Computed values

With DFT (r2SCAN), we obtain for C at the asymmetric 52.2° grain boundary (3 4̄ 0)/(2 1̄1 10) (Σ75) in fcc Ir (lowest-energy solute arrangement identified, 1.8 per nm²) (remark: not checked against measurements) a segregation energy from its most stable site in bulk Ir (negative if bound) (mean per solute atom) of -1.86 eV.